Simulation summary

HSE run on Hg3BeTe4 (space group P-43m) finished: calculated smallest direct gap = 0.93 eV, calculated Eg (with SOC) = 0.63 eV, calculated Eg^dir (with SOC) = 0.63 eV
r²SCAN run on TiAl3 (space group I4/mmm) finished: imaginary dielectric function ε2 (interband only) at 0.5 eV = 42, imaginary dielectric function ε2 (interband only) at 0.75 eV = 33, imaginary dielectric function ε2 (interband only) at 1 eV = 20, imaginary dielectric function ε2 (interband only) at 1.25 eV = 24, imaginary dielectric function ε2 (interband only) at 1.5 eV = 27, imaginary dielectric function ε2 (interband only) at 2 eV = 26
r2SCAN+rVV10 shifted to the HSE06 gap run on Ba4BiSbO (space group I4mm) finished: refractive index for 589 nm light polarised normal to the c axis = 3.36, refractive index along the c axis at 589 nm = 3.84
r²SCAN run on ZrP2 (zirconium diphosphide) (space group I4/mcm) finished: average Bader volume of Zr = 13.1 Å³, average Bader volume of P = 19.7 Å³
r²SCAN run on AgZn5 (space group Amm2) finished: unscreened plasma energy of the conduction electrons = 7.93 eV, minimum Drude plasma frequency over polarization directions = 7.77 eV, lowest plasmon energy ħω_pl = 11.90 eV, −Re(ε)/Im(ε) at a wavelength of 633 nm = 0.35, percentage of solar radiation absorbed by an opaque slab = 24 %, visible light transmittance of a 10 nm film = 9 %
r²SCAN run on Ca5Hg3 (space group I4/mcm) finished: ε1 at 633 nm = -11, imaginary part of the relative permittivity at 633 nm = 10
HSE run on LaMgFeSnO6 (space group Pc) finished: calculated smallest direct gap = 3.78 eV, calculated Eg (with SOC) = 3.75 eV
r2SCAN+rVV10 run on NpIClF (space group R3m) finished: principal component of the electric field gradient at the iodine site = 5.25 ×10²¹ V/m², EFG asymmetry parameter η at the I site = 0.00, magnitude of CQ(I) = 87.3 MHz, highest I NQR frequency = 26.2 MHz, principal component of the electric field gradient at the chlorine site = 0.23 ×10²¹ V/m², EFG asymmetry parameter η at the Cl site = 0.00